Simulation summary

rhombohedral PbCaAgLiBr₆ in No. 146 | MACE-MPA-0 (machine-learned potential) | Hill-averaged shear modulus GH 5.77 GPa | E_Hill 15.96 GPa | C11 32.08 GPa | C12 19.05 GPa | C13 17.93 GPa | C33 31.19 GPa
Al8P4As3Sb in P3m1 | DFT-PBEsol | Hill-averaged shear modulus GH 38.96 GPa | E_Hill 99.72 GPa | C11 133.4 GPa | C12 52.17 GPa | C13 38.82 GPa
hexagonal Zn₃Pt₂Sc in No. 191 | PET-MAD-S 1.6 (machine-learned potential) | Hill-averaged shear modulus GH 49.74 GPa | E_Hill 132.6 GPa | C11 174.1 GPa | C12 95.91 GPa | C13 100.8 GPa | C33 277.2 GPa
cubic AlSr₃O in No. 221 | PET-OMAD-S (machine-learned potential) | Hill-averaged shear modulus GH 29.08 GPa | E_Hill 70.72 GPa | C11 71.81 GPa | C12 26.39 GPa | C44 34.30 GPa | ν (Hill average) 0.216
orthorhombic B₄Al₂N₃P₃ in No. 21 | MACE-MPA-0 (machine-learned potential) (remark: doubtful: it relaxed to a cell whose proportions differ from the given one's by over 8%) | Hill-averaged shear modulus GH 55.99 GPa | E_Hill 148.4 GPa | ν (Hill average) 0.325 | Vickers hardness HV from an empirical formula 8.454 GPa | polycrystalline longitudinal sound velocity 8.422 km s⁻¹ | transverse wave speed cT in a polycrystalline solid 4.288 km s⁻¹
hexagonal GaZr₄N₂S in No. 187 | SevenNet-0 (machine-learned potential) | Hill-averaged shear modulus GH 53.61 GPa | E_Hill 142.8 GPa | C11 194.4 GPa | C12 88.34 GPa | C13 123.4 GPa | C33 239.4 GPa
triclinic ordered CdSi₀.₅Ge₀.₅P₀.₅Sb₀.₅As in No. 1 | DFT-PBEsol | Hill-averaged shear modulus GH 29.45 GPa | E_Hill 76.32 GPa | highest Γ-point phonon frequency of the simulation cell 433.8 cm⁻¹ | energy relative to the composition-weighted average of Cd₂Si₂PSbAs₂ and Cd₂Ge₂PSbAs₂ in their C2 forms -0.237 meV atom⁻¹ | ν (Hill average) 0.296 | polycrystalline longitudinal sound velocity 4.405 km s⁻¹
tetragonal ordered Sr₀.₅Ca₀.₅ZnCl₄ in No. 82 | DFT-PBEsol | Hill-averaged shear modulus GH 14.97 GPa | E_Hill 39.85 GPa | highest Γ-point phonon frequency of the simulation cell 289.2 cm⁻¹ | energy relative to the composition-weighted average of SrZnCl₄ and CaZnCl₄ in their I41/a forms 2.724 meV atom⁻¹ | ν (Hill average) 0.331 | polycrystalline longitudinal sound velocity 4.324 km s⁻¹
tetragonal B₇N₄As₃ in No. 119 | DFT-PBEsol | Hill-averaged shear modulus GH 181.2 GPa | E_Hill 430.7 GPa | C11 451.6 GPa | C12 107.2 GPa | C13 125.2 GPa | C33 455.6 GPa
orthorhombic ordered Hf₀.₂₅Zr₀.₇₅N in No. 47 | PET-MAD-S 1.6 (machine-learned potential) | Hill-averaged shear modulus GH 131.2 GPa | E_Hill 326.1 GPa | ν (Hill average) 0.242 | polycrystalline longitudinal sound velocity 6.635 km s⁻¹ | transverse wave speed cT in a polycrystalline solid 3.870 km s⁻¹ | ΘD (elastic) 557.6 K
tetragonal ordered Mg₀.₂₅Zn₀.₂₅Hg₀.₅S in No. 121 | PET-OMAD-S (machine-learned potential) | Hill-averaged shear modulus GH 19.24 GPa | E_Hill 52.30 GPa | C11 78.25 GPa | C12 54.79 GPa | C13 54.52 GPa | C33 73.39 GPa
B3 ZnO | DFT-PBEsol | Hill-averaged shear modulus GH 38.79 GPa | E_Hill 107.0 GPa | C11 172.1 GPa | C12 134.7 GPa | C44 62.96 GPa [experimental value: ZnO (P63mc): shear modulus 45.6 GPa (polycrystal, 298 K, density 5700 kg/m3, read from graph), Young's modulus 125 GPa (ceramic, approximate, extrapolated to zero porosity, ultrasonic velocity)]
TaRuZnNi in Pmmm | MACE-MPA-0 (machine-learned potential) | Hill-averaged shear modulus GH 67.26 GPa | E_Hill 182.1 GPa | ν (Hill average) 0.354 | polycrystalline longitudinal sound velocity 4.966 km s⁻¹ | transverse wave speed cT in a polycrystalline solid 2.363 km s⁻¹ | ΘD (elastic) 328.4 K
tetragonal Ca₂MgNBi in No. 123 | DFT-PBEsol | Hill-averaged shear modulus GH 51.35 GPa | E_Hill 121.4 GPa | C11 127.9 GPa | C12 17.46 GPa | C13 40.44 GPa | C33 121.2 GPa
SrLaZn2Sb2 in P-3m1 | PET-MAD-S 1.6 (machine-learned potential) | Hill-averaged shear modulus GH 31.16 GPa | E_Hill 76.69 GPa | C11 98.21 GPa | C12 27.80 GPa | C13 28.14 GPa | C33 68.16 GPa
ZnNb2B6 in P6/mmm | PET-OMat-S (machine-learned potential) | Hill-averaged shear modulus GH 138.5 GPa | E_Hill 347.1 GPa | C11 476.1 GPa | C12 98.53 GPa | C13 158.4 GPa | C33 335.7 GPa
rhombohedral Ga₃In₂NAs₄ in No. 160 | DFT-PBEsol | Hill-averaged shear modulus GH 35.58 GPa | E_Hill 91.52 GPa | C11 122.7 GPa | C12 46.48 GPa | C13 39.80 GPa | C33 144.9 GPa
rhombohedral ordered Cd₀.₇₅Zn₀.₂₅Se₀.₂₅Te₀.₇₅ in No. 160 | Stillinger-Weber (force field) | Hill-averaged shear modulus GH 23.21 GPa | E_Hill 60.14 GPa | C11 82.38 GPa | C12 33.68 GPa | C13 30.81 GPa | C33 85.82 GPa
Sn5Pb3O12 in P1 | MACE-MPA-0 (machine-learned potential) | Hill-averaged shear modulus GH 32.08 GPa | E_Hill 82.60 GPa | highest Γ-point phonon frequency of the simulation cell 557.5 cm⁻¹ | energy relative to the composition-weighted average of Pb₂O₃ and Sn₂O₃ in their P21/c forms 40.26 meV atom⁻¹ | ν (Hill average) 0.287 | polycrystalline longitudinal sound velocity 3.775 km s⁻¹
tetragonal NbAgNa₂O₄ in No. 121 | MACE-MPA-0 (machine-learned potential) | Hill-averaged shear modulus GH 14.31 GPa | E_Hill 38.94 GPa | C11 57.83 GPa | C12 44.25 GPa | C13 37.72 GPa | C33 62.82 GPa
monoclinic InCdZnPN₄ in No. 7 | DFT-PBEsol | Hill-averaged shear modulus GH 71.61 GPa | E_Hill 187.5 GPa | highest Γ-point phonon frequency of the simulation cell 883.6 cm⁻¹ | energy relative to the composition-weighted average of Zn₂InPN₄ and Cd₂InPN₄ in their Pmn21 forms 7.691 meV atom⁻¹ | ν (Hill average) 0.309 | polycrystalline longitudinal sound velocity 6.362 km s⁻¹
orthorhombic Ir₅W₃ in No. 38 | MACE-MPA-0 (machine-learned potential) | Hill-averaged shear modulus GH 192.5 GPa | E_Hill 496.3 GPa | ν (Hill average) 0.289 | polycrystalline longitudinal sound velocity 5.535 km s⁻¹ | transverse wave speed cT in a polycrystalline solid 3.015 km s⁻¹ | ΘD (elastic) 407.6 K
Mg2HfO4 in C2/m | DFT-PBEsol | Hill-averaged shear modulus GH 61.73 GPa | E_Hill 161.6 GPa | ν (Hill average) 0.309 | polycrystalline longitudinal sound velocity 6.397 km s⁻¹ | transverse wave speed cT in a polycrystalline solid 3.364 km s⁻¹
trigonal MgZn₂BaSi₂O₈ in No. 147 | rigid-ion Morse (force field) | Hill-averaged shear modulus GH 50.70 GPa | E_Hill 132.5 GPa | C11 222.3 GPa | C12 109.2 GPa | C13 53.64 GPa | C33 172.6 GPa